First-principles data

SrBiFeNbO6 [R3], -0.75% biaxial strain in the (0001) plane
functional: DFT (PBEsol)
magnetization M: 0.4 Bohr magnetons per atom

In3Cd2ZnV [No. 12]
functional: MACE-MPA-0 (machine-learned potential)
heat of formation: 0.1 eV/atom

Cu6NAsBi2 [No. 225]
functional: DFT (PBEsol)
electronic density of states near the Fermi level (within about 0.2 eV): 0.786 states/eV per atom

CdPb3Se4 [No. 38], under an applied pressure of 2 GPa
functional: HSE06 hybrid DFT
computed lowest direct bandgap: 1.105 eV
median optical transition energy: 3.294 eV

Y4P3 [No. 166], under an applied pressure of 4 GPa
functional: SevenNet-0 (machine-learned potential)
V/N: 23 Å³/atom

NbZnAgO4 [No. 82]
functional: HSE06+BSE
lowest direct exciton binding energy: 0.936 eV
E_opt (first bright exciton): 3.352 eV
refractive index at λ = 589 nm from the Bethe–Salpeter equation: 1.960

Cd3SnSTe3 [No. 156]
functional: HSE06 hybrid DFT
computed E_gap: 0.4 eV

SnAlPt2Ca [No. 129]
functional: vdW-DF3-opt2
V/N: 20 Å³/atom